Calculated properties

Crystal; Symmetry; System; Theory; Remark; Result; measured
PtZn₁₆Tl₁₅Li₁₆S₃₂; P1; -; r2SCANh; the magnetic order is undecided; "max. atomic moment 0.50 μ_B; magnetization 0.01 T"; -
BeCdO₂; I-42d; -; the Wannier-Mott model (on r2SCAN's masses and permittivity); by the Wannier-Mott model; theoretical exciton binding energy Eb accounted for in the optical band gap 0.18 eV; -
pyrochlore Ti₂Ho₂O₇; -; -; r²SCAN; without LO-TO splitting; highest optical phonon frequency at Γ 792 1/cm; -
SiN₂; Pa-3; S atom occupying a N lattice site; the study of a defect (r2SCAN, against HSE06's band edges); -; E_f(defect) at EF = (EV + EC)/2 for the most favorable chemical potentials 5.24 eV; -
HfSe₂S; P2₁/m; -; HSEsol; -; volume 22.2 Å3/atom; -
GaAs; I4/mmm; -; HSE; -; theoretical E_gap 0.00 eV; GaAs (phase not stated): band gap 1.42 eV (approximate, undoped)
Ba₂GeTe₂Se₂; P2₁/m; (10-1) surface; r2SCAN+rVV10; -; specific surface energy 0.31 J m-2; -
Hf2ReOs; Fm-3m; (110) surface; r²SCAN; -; electron work function 4.49 eV; -
InGa3N4; Cm; -; HSE; -; volume 12.3 Å3/atom; -
ordered Mg₂.₅Zn₀.₅N₂; Pmmn; -; r²SCAN; -; bulk modulus B 123 GPa; -
ordered Ge₀.₅Si₀.₅O₂; I-4; -; r²SCAN; -; heat of formation -2.37 eV atom⁻¹; -
Mo₃Li₂S₄; P1; -; the study of doping limits (r2SCAN, against HSE06's band edges); -; CBM energy minus n-type Fermi-level pinning energy 1.143 eV; -